Calculated properties

When ZnCu$_{2}$Ca$_{2}$ (#15) is calculated with r2SCAN, the absolute value of the nuclear quadrupole coupling constant of copper is 26.4 MHz, the highest ν$_{NQR}$(Cu) is 13.7 MHz, the main component V$_{zz}$ of the EFG tensor at Zn is -1.96 ×10²¹ V/m², the zinc electric field gradient (EFG) asymmetry parameter is 0.70, the absolute value of the nuclear quadrupole coupling constant of zinc is 5.77 MHz and the highest ν$_{NQR}$(Zn) is 1.60 MHz.
We ran r2SCAN on HfZrP (Pnma) and found that its d$_{NN}$(Hf–P) is 2.62 Å and its d$_{NN}$(Zr–P) is 2.74 Å.
When ZnPt$_{6}$Ba$_{2}$B (#166) is calculated with r2SCAN, the small-sphere absorption in water over the 400–700 nm range is 16 μm²/μm³ and the small-sphere absorption in water over the 700–1350 nm range is 4.5 μm²/μm³.
We ran r2SCAN on AlFe$_{2}$B$_{2}$ (#127) and found that its small-sphere absorption in water over the 400–700 nm range is 13 μm²/μm³ and its small-sphere absorption in water over the 700–1350 nm range is 3.9 μm²/μm³.
When Ga$_{4}$Cu$_{6}$Ca (#187) is calculated with r2SCAN, the real relative permittivity (n² − k²) at 633 nm is -14 and the ε″(633 nm) is 14.
We ran r2SCAN on InAuCuY (#216) and found that its avg. Bader vol. (Y) is 14.7 Å³, its avg. Bader vol. (Cu) is 17.9 Å³, its avg. Bader vol. (Au) is 25.3 Å³ and its avg. Bader vol. (In) is 20.5 Å³.
We ran r²SCAN+U+rVV10 on Fe$_{2}$AgI$_{2}$Br$_{6}$ (#2) and found that its electron effective mass m$_{n}$* (density of states) is 3.8 mₑ, its electron effective density of states (Nc) at room temperature is 1.9e+20 cm^-3, its energy separation to the next conduction band of the same spin is 0.24 eV, its hole eff. mass is 0.43 mₑ, its m*$_{DOS}$,h is 4.3 mₑ and its valence band effective density of states N$_{v}$ at room temperature is 2.3e+20 cm^-3.
We ran r2SCAN on CaLaGa (Cmcm) and found that its spectral position of the reflectivity minimum is 550 nm and its reflectance at the dip is 50 %.
We ran r²SCAN+rVV10 on C$_{8}$H$_{4}$N$_{8}$ (#4) and found that its effective mass of holes in the a direction is 2.1 mₑ and its m*$_{h}$,b is 2.5 mₑ.
We ran HSE06 on PtCs$_{2}$I$_{4}$Br$_{2}$ (#139) and found that its computed bandgap is 1.1 eV.
When Rh4InBi12 (Im-3) is calculated with r²SCAN+rVV10, the reflectance (λ = 450 nm) is 61 %, the reflectance (λ = 550 nm) is 63 %, the reflectance (λ = 633 nm) is 62 % and the reflectance (λ = 650 nm) is 63 %.
We ran r2SCAN on AlY$_{2}$SiC (#11) (remark: metallic, and in good metals electrons carry most of the heat) and found that its K/G is 1.56, its longitudinal wave speed c$_{L}$ is 6.38 km/s, its shear wave velocity is 3.75 km/s, its average acoustic velocity is 4.15 km/s, its Debye temperature θ$_{D}$ is 458 K and its amorphous limit of the lattice thermal conductivity is 1.1 W m⁻¹ K⁻¹.